DFT results

PBEsol on r²SCAN geometries gives the I1 stacking fault on (0001) in Ru in P63/mmc (under 2% compressive biaxial strain in the plane) (remark: not checked against measurements) a planar fault energy of 323 mJ/m².
ωB97M-V/SMD//B3LYP-D4 gives the first transition state in the aqueous cleavage of the Si-O bond of Si(OH)3-OZr(OH)3 (a cluster model of a silicate of Zr) by OH⁻ (3 further explicit waters, etchant at 1 mol/L, associative path; at this point: Si-O forms) a Si(central)–O(leaving) Wiberg index of 0.64, an intrinsic atomic orbital partial charge on the central silicon atom of 1.91 e, an IAO-derived partial atomic charge on the O being displaced of -0.85 e and a Wiberg bond index of the forming Si–O bond of 0.23.
transition-state theory on HSE06-D3(BJ)//r²SCAN+rVV10 predicts that the reaction Ge2H6(g) → Ge2H5* + H* (dissociative adsorption) at neighbouring atoms of two dimers in one row (bare Ge and bare Ge) on adsorbate-free Si(001)-(2×1) (slab model with a 2.36 nm² lateral cell) (remark: r2SCAN+rVV10 missed its lab check on barriers) has a log10(rate/s⁻¹) per free site from the gas at 1 Torr, 400 °C of 3.6, a log10(rate/s⁻¹) per free site from the gas at 1 Torr, 600 °C of 3.0, a log10(rate/s⁻¹) per free site from the gas at 1 Torr, 800 °C of 2.7, a log10(rate/s⁻¹) per free site from the gas at 1 Torr, 1000 °C of 2.5, a log10 of the rate constant in s⁻¹ from the adsorbed state at 400 °C of 9.1 and a log10 of the rate constant in s⁻¹ from the adsorbed state at 600 °C of 9.7.
r²SCAN+rVV10 gives one Sb atom on a free-standing octahedral (1T) PtSe2 monolayer missing one Se atom from the upper face and a nearest Se atom from the lower face (remark: this method missed its lab check; may not be converged) an E_bind at the most favourable binding site, free-atom reference, positive when bound of 4.28 eV, an ETS (through-sheet penetration, free atom = 0) of -2.51 eV, a formation energy at the most stable site, referenced to bulk Sb of -1.49 eV, an energy relative to bulk Sb at the transition state for passing through of 0.28 eV, a lowest-energy-site energy with respect to an adatom on the pristine monolayer of -3.24 eV and an ETS for penetration vs. adatom on the pristine sheet of -1.47 eV.